We ran DFT (PBEsol) on B2Fe2Hf [I4/mmm] ((001)-plane biaxial strain: +1.5%) and found that its out-of-plane strain normal to (001) is -1.218 %.
We ran DFT (PBEsol) on La3Pd4Pb4 [Immm] (remark: without LO-TO splitting) and found that its highest Γ-point phonon frequency is 175 cm-1.
We ran GFN1-xTB (tight binding) on C5Si4Ti [R3m] (under uniaxial strain of +2% in the [1-100] direction) and found that its CBM effective mass is 1.43 m_0.
When C2CrHfN2Ti2 [Cm] (Cm ordering, 29% unlike pairs) is calculated with DFT (PBEsol), the total magnetic moment per atom is 0.22 μB/atom.